DFT results

We ran DFT (PBEsol) on CaLaBi [No. 139] (1 + 1 superlattice) and found that its formation energy is -0.8 eV per atom.

We ran DFT-LDA on a 2D sheet of GeBi₂SeTe₃ (remark: doubtful: it includes the strain energy of another functional's geometry) and found that its formation energy is -0.1 eV per atom.